First-principles data

crystal	space group	case	method	remark	result
Cd<sub>0.357</sub>Mg<sub>0.643</sub>SiAs<sub>2</sub>	I-42d	configurationally random alloy	r2SCAN meta-GGA	-	average Cd–As bond length 2.65 Å; average Mg–As bond length 2.62 Å
barium hafnium titanium oxide (Ba<sub>2</sub>HfTiO<sub>6</sub>)	P4mm	V<sub>Ti</sub> center	r2SCAN with HSE06 band edges	further charges may be stable	number of unpaired electrons in the +2 charge state 0.00; number of unpaired electrons in the +1 charge state 1; number of unpaired electrons in the 0 charge state 0.00; number of unpaired electrons in the -4 charge state 0.00
magnesium cadmium telluride (MgCd<sub>2</sub>Te<sub>3</sub>)	Cc	V<sub>Cd</sub> center, crystallographic site 4a located at 0.0, 0.25, 0.5	r2SCAN+rVV10 with HSE06 band edges	further charges may be stable	number of unpaired electrons in the +2 charge state 0.00; number of unpaired electrons in the 0 charge state 0.00; number of unpaired electrons in the -1 charge state 1; number of unpaired electrons in the -2 charge state 0.00
Ba-Ni-Pd-Au compound Ba<sub>8</sub>NiPdAu<sub>2</sub>	P2/m	(10-1)-oriented surface, terminated by 2 Ba, with 2 Ba and NiPdAu<sub>2</sub> beneath	r2SCAN meta-GGA	-	workfunction 2.45 eV
wurtzite AlN	P6<sub>3</sub>mc	Zn<sub>Al</sub>–Zn<sub>Al</sub> center	r2SCAN meta-GGA	-	E<sub>b</sub> (Zn<sub>Al</sub><sup>0</sup> + Zn<sub>Al</sub><sup>+</sup> -> (Zn<sub>Al</sub>–Zn<sub>Al</sub>)<sup>+</sup>, energy released on pairing) 0.26 eV; E<sub>b</sub> (Zn<sub>Al</sub><sup>0</sup> + Zn<sub>Al</sub><sup>0</sup> -> (Zn<sub>Al</sub>–Zn<sub>Al</sub>)<sup>0</sup>, energy released on pairing) 0.20 eV; E<sub>b</sub> (Zn<sub>Al</sub><sup>-</sup> + Zn<sub>Al</sub><sup>0</sup> -> (Zn<sub>Al</sub>–Zn<sub>Al</sub>)<sup>-</sup>, energy released on pairing) 0.29 eV; E<sub>b</sub> (Zn<sub>Al</sub><sup>-</sup> + Zn<sub>Al</sub><sup>-</sup> -> (Zn<sub>Al</sub>–Zn<sub>Al</sub>)<sup>2-</sup>, energy released on pairing) -0.63 eV
platinum boride (PtB)	I4/mmm	(101)-oriented surface, Pt-terminated, with B beneath	r2SCAN meta-GGA	-	mean tensile surface stress (τ<sub>11</sub> + τ<sub>22</sub>)/2 -1.1 N/m
Cu<sub>2</sub>ZnGeTe<sub>3</sub>S	Cm	F<sub>Te</sub> center, crystallographic site 2a located at 0.61, 0, 0.2	r2SCAN+rVV10 with HSE06 band edges	-	(+/−) level relative to the valence band maximum 0.22 eV; (+/−) level's depth below the conduction band minimum 0.27 eV
CuInSeS	Cc	N<sub>S</sub> center, growth conditions most conducive to defect formation	r2SCAN with HSE06 band edges	-	E<sub>f</sub>(q = 0, E<sub>F</sub> = E<sub>VBM</sub>) 3.11 eV; E<sub>f</sub>(q = -1, E<sub>F</sub> = E<sub>VBM</sub>) 3.16 eV
Ba-Ca-Mg compound BaCa<sub>14</sub>Mg	Amm2	(001)-oriented surface, terminated by 4 Ca, with 4 Ca and 4 Ca beneath	r2SCAN meta-GGA	-	workfunction 2.87 eV
4H-SiC	-	Sc<sub>Si</sub>–V<sub>Si</sub> center	HSE06 hybrid DFT	Sc_Si–v_Si(0) can rearrange into a lower defect; the host may rearrange around Sc_Si–v_Si(0); Sc_Si–v_Si can rearrange into a lower defect; shallow levels aren't counted	highest stable charge state 0 e
Gd<sub>3</sub>CuSiS<sub>7</sub>(11-20)	P6<sub>3</sub>	terminated by Gd (out of GdS), with Gd, S (out of GdS) and S beneath	r2SCAN meta-GGA	-	filled surface-state level above E<sub>v</sub> 0.15 eV; unoccupied surface-state position below the conduction band edge 0.73 eV; mean tensile surface stress (τ<sub>11</sub> + τ<sub>22</sub>)/2 0.2 N/m
yttrium aluminum germanide (YAl<sub>2</sub>Ge<sub>2</sub>)	P-3m1	(10-10)-oriented surface, Y-terminated, with AlGe beneath	r2SCAN meta-GGA	-	workfunction 2.74 eV
CdGaAsS	R3m	V<sub>Cd</sub> center	HSE06 hybrid DFT	further charges may be stable	(−/2−) level relative to the valence band maximum 0.74 eV; (−/2−) level's depth below the conduction band minimum 0.65 eV
Ta	P-421m	(110) surface, ending in 2 Ta over 2 Ta and 4 Ta	r2SCAN meta-GGA	-	mean tensile surface stress (τ<sub>11</sub> + τ<sub>22</sub>)/2 3.1 N/m
ytterbium osmium silicide (YbOs<sub>2</sub>Si<sub>2</sub>)	I4/mmm	-	r2SCAN meta-GGA	-	formation enthalpy -0.68 eV per atom
Sr<sub>2</sub>ScSbO<sub>6</sub>	P2<sub>1</sub>/c	F<sub>O</sub> center, Wyckoff 4e, x = 0.2, y = 0.01, z = 0.26	HSE06 hybrid DFT	-	(+/−) level relative to the valence band maximum 4.21 eV; (+/−) level's depth below the conduction band minimum 1.49 eV
barium gold antimonide (BaAuSb)	P6<sub>3</sub>/mmc	(0001)-oriented surface, terminated by a half layer of Ba, with AuSb beneath	r2SCAN+rVV10	-	mean tensile surface stress (τ<sub>11</sub> + τ<sub>22</sub>)/2 0.1 N/m
gallium chloride (GaCl)	C2/m	-	r2SCAN+rVV10	-	formation enthalpy -0.90 eV per atom
sodium tantalum oxide (NaTa<sub>3</sub>O<sub>8</sub>)	Ibam	Ta<sub>Na</sub> center	r2SCAN with HSE06 band edges	further charges may be stable	(4+/3+) level relative to the valence band maximum 3.50 eV; (4+/3+) level's depth below the conduction band minimum 0.73 eV
Zn<sub>0.75</sub>Sn<sub>0.25</sub>O	P6<sub>3</sub>mc	configurationally random alloy	HSE06 hybrid DFT	The cell didn't keep the structure that is given, since its atoms moved up to 1.8 Å from their sites, so its values are those of a distorted form	bandgap calculated with spin–orbit coupling (SOC) 1.81 eV
CuAl<sub>0.375</sub>In<sub>0.625</sub>S<sub>2</sub>	I-42d	configurationally random alloy	HSE06 hybrid DFT	-	theoretical energy band gap 1.75 eV
C<sub>14</sub>H<sub>10</sub>Li<sub>2</sub>O<sub>6</sub>(10-3)	P2<sub>1</sub>/c	terminated by H (out of C<sub>2</sub>H<sub>2</sub>O), with H (out of C<sub>2</sub>H<sub>2</sub>), C (out of C<sub>2</sub>H<sub>2</sub>O<sub>4</sub>), a half layer of C<sub>2</sub>H<sub>2</sub>, C, O (out of C<sub>2</sub>H<sub>2</sub>O), LiC, C<sub>2</sub>H<sub>2</sub> (out of C<sub>2</sub>H<sub>2</sub>O), C<sub>4</sub>H<sub>4</sub>O<sub>4</sub> (out of C<sub>6</sub>H<sub>6</sub>O<sub>4</sub>), C, C<sub>2</sub>HO (out of C<sub>2</sub>H<sub>2</sub>O) and LiC beneath	r2SCAN+rVV10	-	mean tensile surface stress (τ<sub>11</sub> + τ<sub>22</sub>)/2 0.0 N/m
bixbyite Sc<sub>2</sub>O<sub>3</sub>	-	diffusion of interstitial Fe, triply positive, unpaired electrons: 5	CCSD(T) embedded in RPA+	this method missed its lab check	migration energy for three-dimensional diffusion 1.76 eV
Ta4C3N	Pm-3m	neutral N vacancy, N-rich	r2SCAN meta-GGA	-	E<sub>form</sub> 1.60 eV